First-principles data

Within DD-PBE0 on HSE06 geometries, the Ni$_\text{Si}$ defect in 4H-SiC (4H polytype, charge -2, spin 1, on the hexagonal site of Si, about C3v symmetry, nucleus: C with 4 Si at 1.87 to 1.91 Å, 4.74 Å from the atom with the most spin, mean of 3 alike) is found to have an isotropic ¹³C hyperfine coupling constant of 0.75 MHz, an anisotropic ¹³C HFC A$_{aniso}$ (A∥ = A$_{iso}$ + 2A_aniso) of 0.27 MHz and a site spin magnetisation (Voronoi-cell integration) of 0.002 electrons.